Computed values

Compound	Symmetry	System	Method	Remark	Average electron effective mass [m₀]
Ba₂SiTeS₃	#9	-	DFT (r2SCAN)	-	1.00
barium palladium oxide (BaPdO₃)	#186	-	DFT-LDA	-	1.35
YBr3	R-3	sheet, 4 layers	rVV10	-	1.10
magnesium cadmium zinc sulfide (Mg₂Cd₂ZnS₅)	#44	-	DFT (r2SCAN)	-	0.22
Ca-Ti-Ir-Ga compound CaTiIrGa	#216	-	r2SCAN+SOC	doubtful	0.94
calcium bismuth oxide (CaBi₂O₄)	#166	2D form, 1 layer	rev-vdW-DF2	doubtful	1.95
sodium silver aluminum selenide (NaAgAl₂Se₄)	#82	-	DFT (r2SCAN)	-	0.20
Y₄Si₃GeO₁₄	#4	-	DFT (PBEsol)	-	0.59
lutetium niobium oxide (Lu₃NbO₇)	#63	-	AK13	doubtful	1.74
InGa₂P₂Sb	#8	-	PBEsol+D3	-	0.04
MgLaCuAsP	#8	-	DFT (PBEsol)	doubtful	0.45
potassium sodium manganese hydride (KNaMnH₆)	#216	-	DFT (r2SCAN)	-	1.96